We ran HSE06 on r²SCAN geometries on an O atom (bonded to 2 In and 1 Ga; to 3 In and 1 Ga without the defect; 2.36 Å from the defect) at an O vacancy holding one H (charge +1; as H on metal; the missing O was bonded to 3 In and 1 Ga; nearest metals In at 1.9 Å, In at 2.1 Å, Ga at 2.4 Å, In at 2.4 Å and Ga at 3.3 Å) in InGaZnO₄ in the amorphous phase (remark: such values missed their lab check; a learned potential made the glass; includes a lasting rearrangement of the glass) and found that its electric quadrupole coupling constant C_Q of the O-17 nucleus is 6.21 MHz.